Simulation summary

Task: estimate the OFR2 result for the (0 1 0) surface plane of PbGe<sub>2</sub>F<sub>6</sub> (space group C2/m) (t<sub>film</sub> = 13.9 Å).
Answer: electron affinity (EA) 2.3 eV

Q: What does r²SCAN give for the (1 0 0) surface plane of Zr-Zn-In compound Zr<sub>2</sub>ZnIn (space group I4/mmm) (t<sub>film</sub> = 6.5 Å)?
A: The surface energy γ is 1.5 J/m^2.

Q: What does HSEsol give for NbTe2 (space group P-6m2)?
A: The density of states N(E) averaged over approximately E<sub>F</sub> ± 0.4 eV is 0.661 states/eV per atom.

Task: estimate the PBEsol result for a neutral S vacancy (2-fold site) in Al2S3 (space group I41md) (40-atom cell, S-rich).
Answer: formation energy 3.0 eV

Task: estimate the HSE06 result for the (0 0 1) surface plane of CoAsTe (space group P2<sub>1</sub>3) (t<sub>film</sub> = 8.9 Å).
Answer: mean NN distance 2.374 Å, geometric slab thickness excluding atomic radii 7.505 Å and minimum atomic pair distance r<sub>min</sub> 2.275 Å

Task: estimate the LDA result for Sn substituting for Zn (4-fold site) in La2ScZn3Ga4 (space group C222) (1 in 9).
Answer: density of states N(E) averaged over approximately E<sub>F</sub> ± 0.4 eV 0.455 states/eV per atom

Task: estimate the vdW-DF3-opt2 result for an ultrathin sheet of strontium thallium oxide SrTl<sub>2</sub>O<sub>2</sub> (space group R-3m) (3 ML).
Answer: theoretical band gap E<sub>g</sub> 1.8 eV

Task: estimate the PBEsol result for the Ru-Co-Cu-Ni compound Ru<sub>6</sub>Co<sub>6</sub>CuNi<sub>3</sub> (space group Fmm2).
Answer: heat of formation 0.1 eV per atom

Q: What does PBEsol give for the strontium zirconium manganese oxide Sr<sub>2</sub>ZrMnO<sub>6</sub> (space group Fm-3m) (remark: not the ground state)?
A: The theoretical max. energy gap near E<sub>F</sub> is 1.222 eV and the theoretical energy gap between occupied and unoccupied states is 1.222 eV.

Q: What does TM give for the (0 1 0) surface plane of Ba-Cu-Al compound BaCu<sub>2</sub>Al (space group Pmmn) (t<sub>film</sub> = 10.4 Å)?
A: The E<sub>vac</sub> − E<sub>F</sub> is 3.3 eV.

Q: What does r2SCAN+D3(BJ) give for the rubidium rhodium fluoride Rb<sub>2</sub>RhF<sub>6</sub> (space group P-3m1)?
A: The theoretical band gap E<sub>g</sub> is 0.4 eV.

Task: estimate the MACE-MPA-0 (machine-learned potential) result for the (0 0 1) surface plane of Sc<sub>4</sub>AsSe<sub>4</sub> (space group I4/m) (t<sub>film</sub> = 10.8 Å).
Answer: surface energy γ 0.4 J/m^2

Q: What does PET-OMat-S (machine-learned potential) give for the scandium indium chromium oxide ScIn<sub>2</sub>CrO<sub>6</sub> (space group R3)?
A: The G<sub>H</sub> is 71.16 GPa, the isotropic Young's modulus in the Voigt–Reuss–Hill (VRH) scheme is 186.5 GPa, the C<sub>11</sub> is 276.9 GPa, the C<sub>12</sub> is 140.5 GPa, the C<sub>13</sub> is 110.6 GPa and the C<sub>33</sub> is 219.2 GPa.

Task: estimate the PBEsol+DMFT result for the (0 1 0) surface plane of Fe-Ni compound Fe<sub>3</sub>Ni (space group Immm) (t<sub>film</sub> = 9.8 Å).
Answer: theoretical band gap E<sub>g</sub> 0.0 eV

Task: estimate the r2SCAN+rVV10 result for substitutional magnesium on the manganese site in cesium manganese telluride CsMnTe<sub>2</sub> (space group P-1) (1 in every 8 substituted) (remark: doubtful: the moment doesn't fit the electron count, so bands are partly filled on this k-mesh).
Answer: total spin magnetic moment of the cell 3.167 Bohr magnetons and largest on-site spin moment 4.066 Bohr magnetons

Q: What does LDA give for the Y-Ti-Pd compound YTi<sub>3</sub>Pd<sub>12</sub> (space group P4/mmm)?
A: The density of states N(E) averaged over approximately E<sub>F</sub> ± 0.4 eV is 0.250 states/eV per atom.

Q: What does r²SCAN give for Sn<sub>3</sub>InAl<sub>4</sub>Cu<sub>4</sub>Sc<sub>4</sub> (space group Immm)?
A: The heat of formation is -0.4 eV per atom.

Task: estimate the SG4 result for LiCa2Y3S6 (space group C2/m).
Answer: heat of formation -2.0 eV per atom

Task: estimate the HISS result for the (0 0 1) surface plane of potassium lithium copper chloride KLiCu<sub>2</sub>Cl<sub>4</sub> (space group I222) (t<sub>film</sub> = 8.0 Å).
Answer: electron affinity (EA) 2.2 eV

Q: What does HSEsol give for the (1 0 0) surface plane of Ti-Nb compound TiNb<sub>7</sub> (space group I4/mmm) (t<sub>film</sub> = 11.5 Å)?
A: The theoretical band gap E<sub>g</sub> is 0.0 eV.
When bulk Nb0.875Ti0.125 (alloy, Im-3m) is measured, the band gap is 0 eV (a metal, no gap).

Task: estimate the LDA result for an ultrathin sheet of tin platinum sulfide Sn<sub>2</sub>PtS<sub>6</sub> (space group R-3) (2 ML).
Answer: valence band maximum below the vacuum level 6.7 eV

Q: What does SevenNet-l3i5 (machine-learned potential) give for neutral interstitial carbon in Ta<sub>3</sub>Ti<sub>3</sub>C<sub>4</sub>Si<sub>2</sub> (space group P-3m1) (48 atoms per supercell, pure elements as reference)?
A: The formation energy is 0.8 eV.

Q: What does HSE06 give for the (1 1 0) surface plane of lithium orthoantimonate (space group P2/c) (t<sub>film</sub> = 7.6 Å)?
A: The surface energy γ is 1.6 J/m^2.

Q: What does LDA give for substitutional indium on the gallium site in Mn-Rh-Ga compound MnRh<sub>6</sub>Ga (space group Pmmm) (1 in every 4 substituted)?
A: The density of states N(E) averaged over approximately E<sub>F</sub> ± 0.4 eV is 1.062 states/eV per atom, the total spin magnetic moment of the cell is 0.003 Bohr magnetons and the largest on-site spin moment is 2.496 Bohr magnetons.